Computed values

DFT (LDA) gives ordered SnZrS$_{0.5}$Se$_{3.5}$ (space group P3m1) (remark: doubtful: the gap is so narrow that the bands may be inverted) a m$_{e}$* of 0.41 m_0.